r2SCAN gives an H atom (neighbours In at 1.75 Å (which has 3 O); nearest O at 2.97 and 2.97 Å) at an O vacancy holding one H (charge 0; as H on metal; the missing O was bonded to 2 In and 2 Zn; nearest metals In at 2.1 Å, Zn at 2.4 Å, In at 2.4 Å, Zn at 2.6 Å and Ga at 4.1 Å) in a-InGaZnO4 at a low density of 5.24 g/cm³ (remark: not checked against measurements; a learned potential made the glass; this form is never the stable one in HSE06) an isotropic ¹H hyperfine coupling of 18.7 MHz, a principal ¹H hyperfine value (smallest in size) of 12.9 MHz, a principal ¹H hyperfine value (middle in size) of 13.5 MHz and a principal ¹H hyperfine value (largest in size) of 29.7 MHz.